First-principles data

| Crystal | Case | Functional | Remark | Result |
|---|---|---|---|---|
| Si-I | scandium interstitial (Sc_i), charge 0, spin 3/2, about Td symmetry, nucleus: Si with 4 Si at 2.32 to 2.35 Å, 4.82 Å from the atom with the most spin, mean of 4 alike | PBEsol on HSE06 geometries | the ground state is unsure; sensitive to the k-mesh | net spin on the atom (in its Voronoi cell) 0.016 electrons |
| otherwise clean Si0.5Ge0.5(001)-2×1 | reaction H* + H* → H2(g) (recombinative desorption) at neighbouring atoms of two dimers in one row (Si-H and Si-H), 2.46 nm² slab cell | RPBE//r2SCAN+rVV10 | r2SCAN+rVV10 missed its lab check on barriers; one random arrangement of the alloy | activation barrier 1.79 eV; reverse barrier (from the adsorbed products) 0.35 eV |
| amorphous Si3N4 with 4.3 NH2 and 4.3 NH per nm² | reaction [C2H3O2]* + Ru(cymene)(chd) → [C2H3O2]Ru(cymene)* + chd (Ru(cymene)(chd) = (1,3-cyclohexadiene)(p-cymene)ruthenium) at a full inhibitor layer of acetic acid (bound by AcOH + NH2* → C2H3O2* + NH3; 4.3 per nm²), less one molecule per cell,, 1.16 nm² cell | rev-vdW-DF2//r2SCAN+rVV10 | not checked against measurements; from a constrained structure, not a true saddle; its edge-sharing tetrahedra may be unusually reactive; one patch of a glass that a learned potential made; the slab has a lower form; the true top may be higher | transition-state energy (relative to the separated reactants) 2.35 eV; activation barrier (from the adsorbed state) 3.23 eV |
| one tin atom on an unsupported 1H-phase MoSe2 monolayer with one selenium vacancy on the upper side | - | r2SCAN+rVV10 | this method missed its lab check | binding energy (at its deepest site, against the free atom, positive if bound) 3.55 eV; energy relative to the free atom (at the transition state for passing through) 2.29 eV; energy relative to bulk Sn (at its deepest site) -0.16 eV; energy relative to bulk Sn (at the transition state for passing through) 5.68 eV; energy relative to an adatom on the pristine sheet (at its deepest site) -2.43 eV; energy relative to an adatom on the pristine sheet (at the transition state for passing through) 3.41 eV |